{"compound": "BiAu3Mg4", "space_group": "#166", "method": "HISS", "N(E) within ~0.4 eV of E_F [states/eV per atom]": 0.246}